Calculated properties

compound & case & method & remark & result \\
\hline
the reaction Al(N(CH3)2)2(Cp)* → Al(N(CH3)2)(Cp)* + N(CH3)2* on Al/Cu-terminated θ-CuAl2(101) & - & rev-vdW-DF2 & this method missed its lab check; the surface itself rearranges & activation energy (E_a) relative to the adsorbed reactant state 0.39 eV \\
α-cristobalite SiO2(101) surface with 4.9 single silanol groups/nm² & reaction O-SnMe3* + NH3 → O-SnMe2(NH2)* + CH4 (co-reactant's ligand exchange; following O-H* + SnMe4 → O-SnMe3* + CH4; the grafted Sn is bonded to one O of the surface), A_cell = 1.63 nm² & HSE06-D3(BJ)//r2SCAN+rVV10 & - & theoretical energy gap of the unreacted thin slab including surface states 6.49 eV; slab HOMO energy vs. vacuum before reaction -7.56 eV; energy of the slab's lowest unoccupied state relative to the vacuum level before reaction -1.07 eV; theoretical HOMO–LUMO gap of the thin slab after reaction (including surface states, any gaseous by-product removed) 6.31 eV; top of the slab's occupied states referenced to vacuum after the step once any gaseous product has left -7.33 eV; lowest unoccupied eigenvalue of the final-state slab (E_vac = 0, any gas-phase product removed) -1.02 eV \\
Si(100)-(2×1), with one Br on each dimer atom & surface Si atom (bonded to 3 Si, and to C of the adsorbate; 2.0 Å below the adsorbate-free surface's top heavy atom) beside reacted GaMe3 (split into C2H6BrGa (with Br from the slab, with no bond to the surface) and CH3 (on Si)), coverage 0.85 per nm² & PBEsol ΔSCF on r2SCAN+rVV10 geometries & its lab check passed, but had no case like this; other products may be lower & E_B(Si 2p3/2) (adsorbate-free surface E_vac = 0, calibrated to one experimental line) 104.90 eV; ΔE_B(Si 2p3/2) relative to the substrate line 0.14 eV \\
SiH2I on Ni-terminated δ-Ni2Si(100) (b < a < c setting) with 5.7 Cl nm⁻² preadsorbed & slab cell with a surface area of 1.05 nm² & RPBE//rev-vdW-DF2 & the same calculation in rev-vdW-DF2 missed its lab check on clean surfaces; a pose with a barely broken bond is lower; an adsorbed state may be short-lived & change in adsorbate binding energy from the clean surface (positive = weakened, negative = strengthened) 0.80 eV \\